K$_2$RbCs$_3$F$_6$ in C2/m by r²SCAN -> volume per atom 23.4 Å³/atom
Cs5Au2Po in I4/mcm by r²SCAN -> volume per atom 49.6 Å³/atom
In$_5$TiMg$_4$ in P4/mmm by r²SCAN -> volume per atom 21.9 Å³/atom
Fr2PtH2 in I4/mmm by r2SCAN+rVV10 -> volume per atom 26.4 Å³/atom
Zn$_4$Ba$_3$ in Cmcm by r²SCAN -> volume per atom 30.9 Å³/atom
CdLaRbCl$_6$ in P$\bar{3}$1c by r2SCAN+rVV10 -> volume per atom 32.9 Å³/atom
Ba$_2$CN$_2$Cl$_2$ in C2/m by r2SCAN+rVV10 -> volume per atom 24.4 Å³/atom
Zn$_5$AuCa in Pnma by r²SCAN -> volume per atom 16.4 Å³/atom